DFT results

crystal & symmetry & theory & hole mass (in the ab plane) [m_e] & hole mass (along c) [m_e] \\
\hline
Zn2SiSe4 & I-42m & r2SCAN meta-GGA & 1.2 & 0.64 \\